First-principles data

| Compound | Functional | Remark | Result |
|---|---|---|---|
| YOBr/PtO2 heterobilayer | HSE06 with r2SCAN's spin-orbit shift | - | calculated E_g(bottom layer) 3.43 eV; calculated E_g(top layer) 5.89 eV |
| rhombohedral KLaTe2(10-14) covered by monoclinic TaSe3(001) | r2SCAN+rVV10 | - | shortest film–substrate distance 3.14 Å; potential step due to the interface dipole 0.710 eV |
| GdSi on a Ge(110) substrate | r2SCAN with HSE06 band edges | 4f levels left out | Φ_Bn 0.500 eV; Φ_Bp 0.153 eV |
| InOBr/phosphorene heterobilayer | r2SCAN+rVV10 | - | binding energy between the layers 12.4 meV/Å²; interlayer separation 3.52 Å; interface dipole barrier -0.0489 eV |
| tetragonal AlGaAs2(001) [zincblende (100)]/zinc-blende ZnTe(110) heterojunction | r2SCAN+rVV10 with HSE06 band edges | - | band offset VBM(film) − VBM(substrate) 0.225 eV; band offset CBM(film) − CBM(substrate) -0.0593 eV |
| Au(001) on top of SrHfO3(001) | r2SCAN+rVV10 | - | interface spacing 2.24 Å |
| Sn(100) on AlF3(10−10) (rhombohedral trifluoride structure) | r2SCAN+rVV10 | - | interface spacing 2.92 Å |
| R-3m Ba2PCl(0001) on P42/mnm SnO2(100), fit 2 | r2SCAN+rVV10 with HSE06 band edges | - | band offset VBM(film) − VBM(substrate) 2.93 eV; band offset CBM(film) − CBM(substrate) 1.89 eV |
| MgAl2S4/MoSe2 heterobilayer | r2SCAN+rVV10 with HSE06 band edges | this method failed a lab check: barrier for holes | band offset VBM(bottom layer) − VBM(top layer) 0.333 eV |
| Ni3Fe/a-HfSiO4 interface | r2SCAN with HSE06 band edges | a learned potential made the glass; doubtful | Φ_Bp 4.28 eV |
| TiSi2 on CdS(0001) | r²SCAN | - | interfacial energy per unit area (γ_int) 0.724 J m-2 |
| cubic ScN(100) covered by cubic VN(100) | r2SCAN+rVV10 | this method failed a lab check: work of separation | work of separation W_sep 0.904 J m-2 |
| hexagonal LiO(10-10)/rock-salt MgO(100) heterojunction | r2SCAN+rVV10 with HSE06 band edges | - | band offset VBM(film) − VBM(substrate) 0.688 eV; band offset CBM(film) − CBM(substrate) -1.64 eV |
| Fm-3m Pt(111) on I41/amd ThSiO4(100) | r2SCAN+rVV10 | - | shortest film–substrate distance 2.06 Å; potential step due to the interface dipole 0.774 eV |
| P-AuBr(001) covered by cubic SrO(100) | r2SCAN+rVV10 | - | work of separation W_sep 0.332 J m-2; shortest film–substrate distance 3.13 Å; potential step due to the interface dipole -0.771 eV |
| β-Mo2N(001)/tetragonal ZnGa2Te4(100) stack | r2SCAN+rVV10 with HSE06 band edges | this method failed a lab check: a barrier's change between two metals on one substrate | Φ_Bn 0.991 eV; Φ_Bp 0.548 eV |